DFT results

We ran GGA-PBEsol on LiCrBr₄ (space group I4̄) and found that its net magnetic moment μ is 0.00 Bohr magnetons per atom. When HfZrTa2Se8 (space group C2/m) is calculated with HSE06+D3(BJ), the mean density of states in a window of roughly ±0.4 eV centred on E_F is 0.273 states/eV per atom. We ran PET-MAD-S 1.6+D3(BJ) (machine-learned potential) on AlS (space group C2/m) and found that its largest normal-mode wavenumber at the simulation cell's Brillouin-zone center is 472.1 cm-1. We ran evGW0@r²SCAN on stannite Cu2HgSiTe4 (space group I-42m) (+1.6% uniaxial strain along [100], other dimensions held) and found that its calculated band-gap energy is 0.42 eV.